Computed values

DFT-PBEsol predicts that ordered In0.75Ga0.25Sb (No. 115) has a lowest optical phonon at the zone centre (negative if imaginary) of 34.71 cm⁻¹.
DFT-PBEsol gives MgZr2O5 (Cmcm) a volume of 13.4 Å³/atom.
DFT-r2SCAN gives Co3KCs2Se6 (No. 12) a theoretical smallest direct gap of 1.084 eV.
rev-vdW-DF2 gives ordered LiZnAs0.5P0.5 (No. 8) (+2.4% uniaxial strain along [100]) a theoretical smallest direct gap of 0.877 eV.
RPA@r2SCAN gives AgSr2LiO4 (No. 123) a formation energy of -2.01 eV/atom.
PET-OMat-S (machine-learned potential) gives Al3CuRu2 (No. 123) a volume of 13.5 Å³/atom.
DFT-HSE06 predicts that CoFeLaP2 (No. 119) has an elastic constant C33 of 169.0 GPa, an elastic constant C44 of 95.68 GPa, a Poisson's ratio (Hill average) of 0.218, a longitudinal speed of sound in a polycrystal of 6.330 km/s, a transverse speed of sound in a polycrystal of 3.801 km/s and an elastic Debye temperature of 503.5 K.
DFT-PBEsol gives In2Sc2YN5 (No. 8) (+4.5% biaxial strain in the (001) plane, other dimensions held) (remark: without LO-TO splitting) a highest zone-center phonon frequency of 548 cm-1.
MACE-MPA-0 (machine-learned potential) gives InAuS2 (No. 166) an elastic constant C44 of 10.22 GPa, a Poisson's ratio (Hill average) of 0.378, a longitudinal speed of sound in a polycrystal of 3.682 km/s, a transverse speed of sound in a polycrystal of 1.631 km/s and an elastic Debye temperature of 188.0 K.
DFT-r2SCAN predicts that ordered Cs1.5Rb0.5Te (No. 115) (at 0.5 GPa) has a lattice constant a of 6.188 Å, a lattice constant c of 8.747 Å, a density of 3.666 g/cm³, a mean distance to the nearest neighbour of 3.778 Å and a mean distance from the Te site to its 8 nearest neighbours of 3.789 Å.
LAK predicts that ZnPd2Hf (No. 194) has a theoretical band gap of 0.00 eV.
SG4 predicts that Ca2AsPS6 (No. 146) has a mean electronic relative permittivity of 4.756, a long-wavelength refractive index (mean over directions) of 2.181 and a birefringence (extraordinary less ordinary index) of -0.315.
SevenNet-l3i5 (machine-learned potential) gives ZnYSi (No. 109) a volume of 19.9 Å³/atom.
TM predicts that AlGaNAs (No. 156) (at 6 GPa) has a volume of 15.5 Å³/atom.
GAM gives ordered CdS0.25Se0.5Te0.25 (No. 115) (remark: without LO-TO splitting) a highest zone-center phonon frequency of 225 cm-1.
SG4 predicts that VHf3CN2 (No. 107) has a theoretical band gap of 0.00 eV.
DFT-r2SCAN predicts that ordered K2PdTe1.5Se0.5 (No. 8) has a highest zone-centre vibration of the computed cell of 202.6 cm⁻¹ and an energy of mixing from K2PdSe2 and K2PdTe2 in the Immm structure of 9.726 meV/atom.
PET-OMat-S (machine-learned potential) predicts that CaLaS2 (R-3m) has an elastic constant C44 of 51.92 GPa, a Poisson's ratio (Hill average) of 0.254, a longitudinal speed of sound in a polycrystal of 5.316 km/s, a transverse speed of sound in a polycrystal of 3.054 km/s and an elastic Debye temperature of 348.4 K.
rMS-RPBEl predicts that BiLa2 (No. 139) has a formation energy of -0.81 eV/atom.
DFT-r2SCAN gives CoCu7 (No. 225) (on the lattice of Rh7Co) a density of states within about 0.2 eV of the Fermi level of 0.343 states/eV per atom, a spin polarisation near the Fermi level of -5.22 % and a largest spin moment on one atom of 2.030 μB.
MACE-MPA-0+D3(BJ) (machine-learned potential) gives Sr2GeSiN4 (I-4) a shear modulus (Hill average) of 73.55 GPa, a Young's modulus (Hill average) of 187.1 GPa, an elastic constant C11 of 303.7 GPa, an elastic constant C12 of 76.15 GPa, an elastic constant C13 of 96.46 GPa and an elastic constant C33 of 148.4 GPa.
DFT-PBEsol predicts that ordered AlP0.5Sb0.5 (No. 160) (at 1 GPa) (remark: without LO-TO splitting) has a highest zone-center phonon frequency of 434 cm-1.
rigid-ion Morse (force field) gives Zn5MgO6 (No. 157) a volume of 11.7 Å³/atom.
DFT-HSE06 gives Cd2SnGeP4 (I-4) (+3.6% biaxial strain in the (100) plane, other dimensions held) a theoretical smallest direct gap of 0.974 eV, an energy relative to the unstrained cell of 27.73 meV/atom and a mean in-plane stress, positive in tension of 4.763 GPa.